Calculated properties

According to r²SCAN+rVV10 on rescaled rev-vdW-DF2 geometries, subsurface interstitial B under the W(110) surface (1.8 B atoms/nm², most stable site 2.15 to 4.3 Å deep) (remark: the same calculation in rev-vdW-DF2 missed its lab check on pure metals) has an E_abs(B) vs. BH3(g) − 3/2 H2(g) (exothermic if < 0) of 1.14 eV and a ΔE vs. B(ads) of 2.39 eV.